{"formula": "OH-terminated amorphous HfO2 (6.7 OH nm⁻²)", "case": "(cyclopentadienyl)trimethoxohafnium adsorbed on a full inhibitor layer of (dimethylamino)trimethylsilane (bound by SiMe3(NMe2) + H* → SiC3H9* + C2H7N; 2.5 per nm²), A = 1.19 nm², P = 10 Pa", "xc": "transition-state theory on HSE06-D3(BJ)//r2SCAN+rVV10", "remark": "not checked against measurements; one patch of a glass that a learned potential made; with estimated vibrations", "log10 θ_eq of the intact molecule at 250 °C, neglecting reactions": -5.8}